formula & case & theory & remark & quadrupole coupling C_Q of ¹⁷O [MHz] \\
\hline
amorphous In-Ga-Zn oxide (In:Ga:Zn = 1:3:2) & O atom (bonded to 1 In, 1 Ga and 1 Zn; 2.87 Å from the defect) at interstitial H (charge +1; as a hydroxyl; nearest metals Ga at 2.5 Å, Ga at 2.6 Å, In at 2.9 Å, In at 3.3 Å and Zn at 3.5 Å) & LAK on r2SCAN geometries & such values missed their lab check; a learned potential made the glass & 5.18 \\